Simulation summary

1. gas-phase dissociative electron attachment e⁻ + GeF(hmds) → Ge(hmds)⁻ + F, hmds: bis(trimethylsilyl)amido: PBE0-D3(BJ)//ωB97X-D3(BJ) (remark: not checked against measurements) thermochemical threshold energy at 0 K 4.52 eV